Calculated properties

Compound  Space group  System  Method  Remark  Result
Be3Zn4S5Se2  R3m  +4.5% shear strain between [1-100] and [0001]  HSE06  -  mean nearest-neighbour distance 2.227 angstrom; minimum first-shell distance around Be 2.085 angstrom; longest Be–neighbour distance in the first coordination sphere 2.280 angstrom
Hf1 S1 Se1  -  isolated sheet  r²SCAN  -  mean nearest-neighbour distance 2.603 angstrom; geometric thickness (center to center of the outermost atoms) 3.209 angstrom; unit cell dimension a 3.596 angstrom; mean distance between the hafnium site and the 6 closest atoms 2.625 angstrom
Hf2 Ru1 Ti1  P4/mmm  +1.5% biaxial strain in the (001) plane, other dimensions held  r²SCAN  -  mean nearest-neighbour distance 2.860 angstrom; minimum first-shell distance around Hf 2.812 angstrom; longest Hf–neighbour distance in the first coordination sphere 3.272 angstrom
Al1 B1 Co4  I422  spins 120° spiral  PBEsol  -  mean nearest-neighbour distance 2.230 angstrom
Se1 Sn3 Te2  P$\bar{3}$m1  on the lattice of Ge3SeTe2  r2SCAN+rVV10  -  mean nearest-neighbour distance 2.929 angstrom; Sn-site bond distance averaged over the first neighbor shell 2.944 angstrom
Br6 Pb1 Pd1  R$\bar{3}$m  on the lattice of PdPbCl6  r2SCAN+rVV10  -  mean nearest-neighbour distance 2.506 angstrom; Br-site bond distance averaged over the first neighbor shell 2.422 angstrom
Mg3WN4  C2/m  +1% biaxial strain in the (001) plane, other dimensions held  HSE06  -  mean nearest-neighbour distance 1.960 angstrom; minimum first-shell distance around W 1.863 angstrom; longest W–neighbour distance in the first coordination sphere 1.890 angstrom
Co1 O2 Pt1  R$\bar{3}$m  -3% uniaxial strain along [1-100], other dimensions held  r²SCAN  -  mean nearest-neighbour distance 1.900 angstrom; minimum first-shell distance around Co 1.870 angstrom; longest Co–neighbour distance in the first coordination sphere 1.883 angstrom
Ag1 Cu2 La8  C2/m  on the lattice of La8Au2Ag  r²SCAN  -  mean nearest-neighbour distance 2.991 angstrom; mean distance between the copper site and the 7 closest atoms 3.137 angstrom
Bi1 Ga1 O8 Ta2  Cm  on the lattice of InGaTa2O8  HSE06  -  mean nearest-neighbour distance 1.920 angstrom; mean distance between the bismuth site and the 6 closest atoms 2.268 angstrom
AgCNSe  Pnnm  +2.4% biaxial strain in the (010) plane, other dimensions held  r²SCAN  -  mean nearest-neighbour distance 1.589 angstrom; minimum first-shell distance around N 1.169 angstrom; longest N–neighbour distance in the first coordination sphere 1.169 angstrom
V6Pb2O  P-3m1  on the lattice of Ti6Pb2O  PBEsol  -  mean nearest-neighbour distance 2.256 angstrom; V-site bond distance averaged over the first neighbor shell 2.048 angstrom
Cu2 Ge1 Hg1 Se2 Te2  Amm2  +3.6% uniaxial strain along [100], other dimensions held  r²SCAN  -  mean nearest-neighbour distance 2.538 angstrom; minimum first-shell distance around Cu 2.438 angstrom; longest Cu–neighbour distance in the first coordination sphere 2.624 angstrom
Hg1 Mg1 Te3 Zn1  Imm2  +3.6% shear strain between [010] and [001]  HSE06  -  mean nearest-neighbour distance 2.733 angstrom; minimum first-shell distance around Mg 2.765 angstrom; longest Mg–neighbour distance in the first coordination sphere 2.797 angstrom
Ba2SnSb2  Immm  on the lattice of Ba2SnBi2  r²SCAN  -  mean nearest-neighbour distance 3.356 angstrom; mean distance between the antimony site and the 9 closest atoms 3.529 angstrom
Ga2 In2 P1 Sb3  P$\bar{4}$m2  on the lattice of In2Al2PSb3  r²SCAN  -  mean nearest-neighbour distance 2.646 angstrom; mean distance between the gallium site and the 4 closest atoms 2.669 angstrom
nevskite (bismuth monoselenide)  -  +4.5% shear strain between [11-20] and [0001]  r2SCAN+D3(BJ)  -  mean nearest-neighbour distance 2.910 angstrom; minimum first-shell distance around Se 2.848 angstrom; longest Se–neighbour distance in the first coordination sphere 3.108 angstrom
In2 O6 W1  C2/m  on the lattice of Bi2WO6  PBEsol  -  mean nearest-neighbour distance 2.007 angstrom; In-site bond distance averaged over the first neighbor shell 2.439 angstrom
Al3 Li7  C2/m  on the lattice of Ag7Al3  r²SCAN  -  mean nearest-neighbour distance 2.768 angstrom; mean distance between the lithium site and the 12 closest atoms 2.864 angstrom
Mn4CuAgGa2  Pm  on the lattice of V4CuAgGa2  r²SCAN  -  mean nearest-neighbour distance 2.586 angstrom; mean distance between the manganese site and the 14 closest atoms 2.787 angstrom
Cu1 Ir3 Si4 Ti2  P$\bar{4}$m2  on the lattice of Zr2Ir3CuSi4  r²SCAN  -  mean nearest-neighbour distance 2.457 angstrom; mean distance between the titanium site and the 16 closest atoms 3.106 angstrom
YSe  Fm-3m  on the lattice of YS  r²SCAN  -  mean nearest-neighbour distance 2.762 angstrom; mean distance between the selenium site and the 6 closest atoms 2.762 angstrom
epsilon-Fe$_3$Ge  -  spins 90° spiral  PBEsol  -  mean nearest-neighbour distance 2.481 angstrom
MnFe6  C2/m  +3% uniaxial strain along [010], other dimensions held  PBEsol  not the ground state; doubtful  mean nearest-neighbour distance 2.396 angstrom; minimum first-shell distance around Fe 2.385 angstrom; longest Fe–neighbour distance in the first coordination sphere 2.484 angstrom
TiS3  P21/m  +1.8% shear strain between [100] and [010]  HSE06+D3  -  mean nearest-neighbour distance 2.226 angstrom; minimum first-shell distance around Ti 2.439 angstrom; longest Ti–neighbour distance in the first coordination sphere 2.632 angstrom
Ce1 Rb1 S2  R$\bar{3}$m  +6.75% shear strain between [11-20] and [0001]  PBEsol  -  mean nearest-neighbour distance 2.896 angstrom; minimum first-shell distance around S 2.799 angstrom; longest S–neighbour distance in the first coordination sphere 2.848 angstrom
2H-WSe2  P63/mmc  +3.38% shear strain between [1-100] and [11-20]  r2SCAN+rVV10  -  mean nearest-neighbour distance 2.522 angstrom; minimum first-shell distance around W 2.522 angstrom; longest W–neighbour distance in the first coordination sphere 2.548 angstrom
Fe1 Ir2 Zn1  P4/mmm  +3% biaxial strain in the (001) plane, other dimensions held  PBEsol  -  mean nearest-neighbour distance 2.626 angstrom; minimum first-shell distance around Zn 2.734 angstrom; longest Zn–neighbour distance in the first coordination sphere 2.797 angstrom
Ir2PbB2  I4/mmm  on the lattice of Ir2GaB2  r²SCAN  -  mean nearest-neighbour distance 2.205 angstrom; mean distance between the lead site and the 8 closest atoms 2.720 angstrom
Pd1 Sc2 Zr1  P4/mmm  +1% biaxial strain in the (001) plane, other dimensions held  r²SCAN  -  mean nearest-neighbour distance 2.950 angstrom; minimum first-shell distance around Zr 3.217 angstrom; longest Zr–neighbour distance in the first coordination sphere 3.354 angstrom
Al3 Cd3 Ir2 Rh4  Pmmm  on the lattice of Ir2Rh4Al3Ga3  r²SCAN  -  mean nearest-neighbour distance 2.553 angstrom; mean distance between the cadmium site and the 8 closest atoms 2.674 angstrom
Ba1 Cl3 Rb1  R$\bar{3}$  on the lattice of RbPbCl3  HSE06  -  mean nearest-neighbour distance 3.025 angstrom; mean distance between the barium site and the 6 closest atoms 3.022 angstrom